{"formula": "CuMnS₂", "sg": "#122", "xc": "r²SCAN", "number of electrons in occupied 3d states per Cu atom": 9.6, "mean energy of the filled copper 3d states measured from the Fermi level [eV]": -2.37, "number of electrons in occupied 3d states per Mn atom": 5.3, "mean energy of the filled manganese 3d states measured from the Fermi level [eV]": -3.07, "number of electrons in occupied 3p states per S atom": 4.9, "mean energy of the filled sulfur 3p states measured from the Fermi level [eV]": -3.61}
{"formula": "La₃RuI₃", "sg": "#11", "xc": "r2SCAN+rVV10", "number of electrons in occupied 5d states per La atom": 2.0, "mean energy of the filled lanthanum 5d states measured from the Fermi level [eV]": -2.62, "number of electrons in occupied 4f states per La atom": 0.2, "mean energy of the filled lanthanum 4f states measured from the Fermi level [eV]": -2.36, "number of electrons in occupied 4d states per Ru atom": 7.3, "mean energy of the filled ruthenium 4d states measured from the Fermi level [eV]": -2.28}